Task: estimate the r2SCAN-D4/SMD//B3LYP-D4 result for the aqueous Si(SiH$_{3}$)$_{2}$(OH)-GeH$_{3}$ + HF$_{2}$⁻ reaction (Si–Ge cleavage, SiGe cluster model) (explicit solvation by 3 further H2O, 1 mol dm⁻³ etchant, by an associative mechanism) (remark: this method missed its lab check; ωB97M-V's barriers for Ge and SiGe are far above those from measured etch rates).
Answer: activation free energy at 25 °C (largest rise from the reactants or any earlier minimum) 43.1 kJ mol⁻¹ and decadic logarithm of the Eyring–Polanyi rate per bond in s⁻¹ at 25 °C with etchant at 1 mol dm⁻³ 5.2

Task: estimate the ωB97M-V/C-PCM//B3LYP-D4 result for the cleavage of the Si–C bond in SiF$_{3}$-CH$_{2}$CH$_{2}$SiH$_{3}$ (model cluster for SiC or SiCO) by aqueous OH⁻ (3 additional explicit water molecules, 1 M etchant, associative pathway, not the lowest path found) (remark: this method missed its lab check; rough, as a constrained structure stands in for a saddle).
Answer: activation free energy at 25 °C (largest rise from the reactants or any earlier minimum) 144.4 kJ mol⁻¹

Task: estimate the LC-ωPBE-D3(BJ)/SMD//B3LYP-D4 result for aqueous-phase Zn–O bond scission by HF in the Zn(OH)(H$_{2}$O)$_{2}$–OGa(OH)$_{2}$(H$_{2}$O) cluster model of In-, Ga-, Zn- or Sn-based oxides (IGZO, ITO, etc.) (explicit solvation by 3 further H2O, 1 mol dm⁻³ etchant, mechanism in which the metal first coordinates the new ligand) (remark: this method missed its lab check; the metal has fewer neighbors than in many solids, so may react far more easily than its film; the metal may hold too few waters; ωB97M-V's barriers on metals are below measured ones; forms with a further bridge, which can be much lower, were left out).
Answer: activation free energy at 25 °C (largest rise from the reactants or any earlier minimum) 33.9 kJ mol⁻¹ and decadic logarithm of the Eyring–Polanyi rate per bond in s⁻¹ at 25 °C with etchant at 1 mol dm⁻³ 6.9

Task: estimate the DLPNO-CCSD(T)/CBS//B3LYP-D4 plus ωB97M-V/SMD solvation result for the breaking of the Si–N bond by two molecules of aqueous HF in a Si(OH)F$_{2}$-NHSiH$_{3}$ cluster representing silicon nitride (3 more waters included explicitly, 1 mol dm⁻³ etchant with its components already associated, proceeds associatively) (remark: this method missed its lab check; ωB97M-V's Si-N barriers are far below those from measured etch rates).
Answer: activation free energy at 25 °C (largest rise from the reactants or any earlier minimum) 50.3 kJ mol⁻¹ and per-bond log10 TST rate (rate in s⁻¹) for 1 M preassociated etchant at T = 25 °C 4.0

Task: estimate the r2SCAN-D4/SMD//B3LYP-D4 result for the aqueous cleavage of the Si-O bond of Si(OSiH3)(OH)F-OSiH3 (a cluster model of SiO2) by H2PO4⁻ (3 further explicit waters, etchant at 1 mol/L, an alternative to the lowest path found, associative path) (remark: this method missed its lab check).
Answer: activation free energy at 25 °C (largest rise from the reactants or any earlier minimum) 50.7 kJ mol⁻¹

Q: What does r2SCAN-D4/SMD//B3LYP-D4 give for the Zr-O bond-breaking step in the wet etch of ZrF$_{3}$-OSi(OH)$_{3}$ (cluster model of Zr silicate) by aqueous HF with H$_{3}$O⁺ (microsolvated by 3 additional H2O, c(preassociated etchant) = 1 mol/L, entering ligand first adds to the metal center) (remark: this method missed its lab check; the metal has fewer neighbors than in many solids, so may react far more easily than its film; the metal may hold too few waters; ωB97M-V's barriers on metals are below measured ones; forms with a further bridge, which can be much lower, were left out)?
A: The activation free energy at 25 °C (largest rise from the reactants or any earlier minimum) is 33.5 kJ mol⁻¹ and the per-bond log10 TST rate (rate in s⁻¹) for 1 M preassociated etchant at T = 25 °C is 6.9.

Task: estimate the ωB97M-V/C-PCM//B3LYP-D4 result for the aqueous cleavage of the Si-Si bond of Si(SiH3)F2-SiH3 (a cluster model of silicon) by OH⁻ (1 further explicit water, etchant at 1 mol/L, associative path) (remark: this method missed its lab check; with so few waters the barrier may be far off).
Answer: activation free energy at 25 °C (largest rise from the reactants or any earlier minimum) 32.6 kJ mol⁻¹ and decadic logarithm of the Eyring–Polanyi rate per bond in s⁻¹ at 25 °C with etchant at 1 mol dm⁻³ 7.1

Task: estimate the PBE0-D3(BJ)/SMD//B3LYP-D4 result for the aqueous cleavage of the Ti-O bond of Ti(OH)3-OTi(OH)3 (a cluster model of TiO2) by OH⁻ (1 further explicit water, etchant at 1 mol/L, hydrolysis) (remark: this method missed its lab check; the metal has fewer neighbors than in many solids, so may react far more easily than its film; the metal may hold too few waters; with so few waters the barrier may be far off; ωB97M-V's barriers on metals are below measured ones; forms with a further bridge, which can be much lower, were left out).
Answer: activation free energy at 25 °C (largest rise from the reactants or any earlier minimum) 33.2 kJ mol⁻¹ and decadic logarithm of the Eyring–Polanyi rate per bond in s⁻¹ at 25 °C with etchant at 1 mol dm⁻³ 7.0